DFT results

We ran GGA-PBE on HfRuSi4 [Amm2] (at 4 GPa) and found that its length of lattice vector a is 3.628 Å, its lattice parameter b is 3.631 Å, its cell length c is 13.17 Å, its ρ_calc is 7.502 g/cm3, its mean nearest-neighbour distance is 2.505 Å and its ⟨d⟩ from the Ru site to its 10 NNs is 2.591 Å.

When GeSiC2 [P6_3mc] is calculated with r2SCAN+D3(BJ), the atomic volume is 11.1 A^3/atom.

We ran r2SCAN+D3(BJ) on Al2NbSbO8 [Cm] (remark: doubtful: it includes the strain energy of another functional's geometry) and found that its formation energy from the elements is -2.66 eV/atom.

We ran GGA-PBE on zinc-blende GaBi [F-43m] (-3% biaxial strain in the (110) plane, other dimensions held) (remark: without LO-TO splitting) and found that its highest phonon wavenumber at q = 0 (without LO–TO splitting) is 186 cm-1.

When Na5CoSO2 [P4/mmm] (-1.5% biaxial strain in the (001) plane) is calculated with GGA-PBE, the wavenumber of the lowest-lying optical phonon at the Brillouin zone centre (negative if imaginary) is 80.57 cm-1.

When a 2D sheet of CdO is calculated with GGA-PBE, the electron work function is 4.41 eV.

We ran GGA-PBE on SmNi9Ga2 [R-3m] and found that its atomic volume is 13.1 A^3/atom.

When CoPt3Al6 [P3m1] is calculated with SevenNet-0 (machine-learned potential), the bulk modulus K is 134 GPa.